According to r2SCAN+rVV10, rhombohedral SrLa2Y5NiBi6S2 (R3m) has a volume of 29.0 Å³ per atom.
According to DFT (r2SCAN), hexagonal V3Re4N5 (P-6m2) has a bulk modulus of 381 GPa.